DFT results

formula  system  functional  remark  result
a-SiCN:H with 39 at.% H (modeled as Si36N22C28H54)  one N2 molecule, bottleneck of one simulation box, ring composition Si12C5N7, nearest atom of the unperturbed glass 1.42 Å from the center, minimum guest–host separation r(N···H) = 2.06 Å  r2SCAN on r2SCAN+rVV10 geometries  not checked against measurements; the glass is a bond-switching model  permeation activation energy EP (maximum along the most favorable pathway through the glass, measured from the free gas) 1.69 eV; Ea for diffusion (highest transition state on the easiest route through the glass vs. the most stable site) 1.77 eV
α-cristobalite SiO2(101) with 4.9 Q³ silanols/nm²  Ga atom (in C2H6Ga; bonded to 2 C, and to 2 O of the surface) of the adsorbed product of the step O-H* + GaMe3 → O-GaMe2* + CH4, coverage = 0.61/nm2  r2SCAN+rVV10  the product may have lower forms  smallest bonded Ga–C distance 1.94 Å; distance from Ga to its farthest bonded C neighbor 1.95 Å; minimum Ga–O bond distance to the substrate 1.87 Å; largest Ga(adsorbate)–O(surface) bond distance 2.23 Å; vertical position with respect to the top non-H surface atom prior to adsorption 1.0 Å
gas-phase addition of SiH4 to MoO2Br2 to form Mo(SiH3O)(OH)Br2  -  PBE0-D3(BJ)//ωB97X-D3(BJ)  not checked against measurements  H(TS) − H(separated reactants) at 298 K on the singlet (S = 0) surface 152.7 kJ/mol
TS2 for Si–N bond cleavage in Si(CH3)2(NH2)-NHSiH3 (SiCN cluster model) by aqueous OH⁻  3 further explicit waters, etchant at 1 mol/L, associative path; at this point: Si-N breaks and H transfer  ωB97M-V/SMD//B3LYP-D4  -  Si–N(leaving group) Wiberg bond index 0.39; intrinsic atomic orbital (IAO) charge on the Si center 1.57 e; leaving-nitrogen IAO charge -1.05 e
aluminum at the Σ13 (31-40)[0001] symmetric tilt boundary of hexagonal close-packed Ru  X_Ru substitutional at the GB, distance to GB plane 0.9 Å, one X atom per 0.83 nm²  r2SCAN  this method missed its lab check  energy of the segregated solute minus that of the solute on a substitutional site in bulk Ru -0.53 eV
4H-silicon carbide  Te on the C site (TeC), polytype 4H, quasicubic carbon site, 1×10^20 charge-neutral defects per cm³, RTA solution at 300 K  PBEsol (partly with r2SCAN force constants) + T-matrix and Boltzmann transport  the same calculation in r2SCAN missed its lab check; from a small supercell, whose images affect the defect strongly  50% accumulation frequency of the lattice thermal conductivity 4.3 THz; phonon MFP at 50% thermal conductivity accumulation 210 nm
single Sb adatom on a free monolayer of MoS2, with one top S in 16 missing  unreacted with the surface  PBEsol  the same calculation in r2SCAN+rVV10 missed its lab check  adatom binding energy Eb, free-atom reference (positive = bound) 3.67 eV
m-zirconium dioxide  interstitial Zn (Zn(i)), in the lowest-energy configuration along its migration path  r2SCAN  a rival form or path lies close; not checked against measurements  lowest eigenvalue of the elastic dipole tensor in charge state +2, with the Fermi level at the VBM (positive for lattice expansion) -0.6 eV; middle eigenvalue of the elastic dipole tensor, charge state +2, EF at the valence band maximum (positive for lattice expansion) 8.7 eV; maximum principal elastic dipole, charge +2, EF − E_VBM = 0 (positive for expansion) 15.5 eV
gaseous IrO2(OH)2⁺  singlet, cation of: dihydroxodioxoiridium  ωB97X-D3(BJ)  -  minimum Ir–O distance between central atom and ligand 1.659 Å; center-to-ligand d_max(Ir–O) 1.853 Å; smallest O–Ir–O bond angle 82 deg; maximum O–Ir–O valence angle 124 deg
amorphous ternary oxide containing indium and zinc in a mole ratio of 1 to 5  Zn atom (bonded to 4 O; 3.95 Å from the defect) at interstitial H (charge -1; as H on metal; nearest metals Zn at 1.7 Å, Zn at 1.9 Å, In at 2.5 Å, Zn at 2.6 Å and Zn at 2.7 Å)  r2SCAN  such values missed their lab check; a learned potential made the glass; usually not the lowest form at this charge; the sign means little, as η is near 1  ⁶⁷Zn quadrupolar coupling constant C_Q 28.3 MHz; EFG asymmetry parameter η 0.92
gaseous HfCl4(SMe2)  -  PBE0-D3(BJ)  -  dipole moment 5.47 D; energy of the highest-lying occupied molecular orbital -8.01 eV; computed H-L gap 6.20 eV; ZPVE 216.7 kJ/mol; absolute entropy at 298 K (standard state) 499 J/(mol K); harmonic ν̃ of the most intense IR band 369 cm⁻¹
the gas-phase reaction Te(NHtBu)2 → Te(NHtBu) + NHtBu  -  a collision-limit estimate on CCSD(T)//PBE0-D3(BJ)  not checked against measurements  log₁₀ of the upper-bound high-pressure-limit rate coefficient in s⁻¹ at 200 °C -2.4; log₁₀ of the upper-bound high-pressure-limit rate coefficient in s⁻¹ at 300 °C 1.7; log₁₀ of the upper-bound high-pressure-limit rate coefficient in s⁻¹ at 400 °C 4.6
Ge dangling bond with three Ge back-bonds in the near-interface region of Ge(001) covered by GeO2  0.9 Å into the Ge from interface 1, total charge 0, reaction: Ge-H + H′2 → Ge-H′ + HH′  r2SCAN+rVV10  one path at one site in one model; not checked against measurements  ΔEIS relative to a lone neutral passivated DB and H2 gas 0.03 eV; energy of the activated complex (ref. charge-neutral passivated site alone and free H2) 2.90 eV; EFS relative to isolated neutral passivated site + H2(g) 0.01 eV
solid Ti(C4H10Se)2Cl4 (C4H10Se has SMILES CC[Se]CC)  molecular crystal in the P21/c structure, primitive cell of 4 formula units  rev-vdW-DF2  -  volumetric mass density 1.833 g/cm3; lattice constant along the unique axis 13.019 Å
amorphous In-Ga-Zn oxide (In:Ga:Zn = 10:1:1)  O atom (bonded to 3 In at 2.08 to 2.20 Å), defect-free, quenched sample 1  HSE06 on r2SCAN geometries  such values missed their lab check; a learned potential made the glass; the sign means little, as η is near 1  NQCC C_Q for ¹⁷O 6.36 MHz
amorphous Ga2O3  O atom (bonded to 3 Ga; 3.25 Å from the defect) at an O vacancy (charge 0; the missing O was bonded to 3 Ga; nearest metals Ga at 1.6 Å, Ga at 1.6 Å, Ga at 1.9 Å, Ga at 3.4 Å and Ga at 3.5 Å)  r2SCAN  such values missed their lab check; a learned potential made the glass  NQCC C_Q for ¹⁷O 5.27 MHz; EFG asymmetry parameter η 0.10